DFT results

According to HSE06 ΔSCF on r2SCAN+rVV10 geometries, a Hf atom (bonded to O and 11 C, and to O of the surface) of intact adsorbed Hf(MeCp)2Me(OMe) on surface-hydroxylated m-HfO2(-111) (2.3 OH_t and 2.3 OH_br per nm²) (at a coverage of 0.76/nm²) (remark: not checked against measurements; less sure for a transition metal in a compound) has a core-level Hf 4f7/2 binding-energy shift (relative to Hf bonded to O and 11 C in gaseous Hf(MeCp)2Me(OMe)) of 0.28 eV.